rhombohedral sodium trifluoromanganate [No. 160] by r2SCAN+U => density 3.16 g/cm³, energy above competing phases 89 meV/atom; vs lab value: NaMnF3 (Pnma): density 3.492 g/cm³ (X-ray density)
CsEuZnO3 [Cmcm] by r2SCAN => density 5.87 g/cm³, energy above competing phases 17 meV/atom, cohesive energy 4.31 eV/atom
DyCrB4 [Pbam] by PBEsol => formation energy -0.72 eV/atom
PdZrS2 [P3m1] by HSE06 => theoretical least direct gap 1.14 eV